## SiO₂ in Cc, positive charge carriers (holes)
HSE06 with spin–orbit coupling results
S (600 K, doping 1e+18 cm⁻³): 799 uV/K
S (600 K, doping 1e+19 cm⁻³): 601 uV/K
S (600 K, doping 1e+20 cm⁻³): 402 uV/K
S (600 K, doping 1e+21 cm⁻³): 205 uV/K

## Te₂O₃F₂ in P1̄, positive charge carriers (holes)
HSE06 with spin–orbit coupling results
S (600 K, doping 1e+18 cm⁻³): 760 uV/K
S (600 K, doping 1e+19 cm⁻³): 561 uV/K
S (600 K, doping 1e+20 cm⁻³): 363 uV/K
S (600 K, doping 1e+21 cm⁻³): 167 uV/K

## Ca2BiIrO8 in Cmmm, holes
r²SCAN with spin–orbit coupling results
remark: The undoped crystal's own electrons and holes change the coefficient by 10 μV/K or more up to 10¹⁹ per cm³ at 600 K and up to 10²⁰ at 900 K, and the second set's often at heavier doping and lower temperature too. Those values hang on the gap, and on giving electrons and holes the same relaxation time. r2SCAN usually makes a gap too narrow. HSE06 gives these bands a gap of 1.25 eV
S (600 K, doping 1e+18 cm⁻³): 260 uV/K
S (600 K, doping 1e+19 cm⁻³): 337 uV/K
S (600 K, doping 1e+20 cm⁻³): 347 uV/K
S (600 K, doping 1e+21 cm⁻³): 155 uV/K

## ordered Sr₀.₇₅Ca₀.₂₅F₂ in I4/mmm, conduction electrons
r²SCAN with spin–orbit coupling results
S (600 K, doping 1e+18 cm⁻³): -506 uV/K
S (600 K, doping 1e+19 cm⁻³): -310 uV/K
S (600 K, doping 1e+20 cm⁻³): -133 uV/K